First-principles data

Q: What does r²SCAN give for ZnAgSr2F8 [P-1, No. 2]?
A: The mean Ag Bader volume is 16.5 Å^3, the mean Sr Bader volume is 16.2 Å^3, the mean Zn Bader volume is 10.5 Å^3 and the mean F Bader volume is 14.8 Å^3.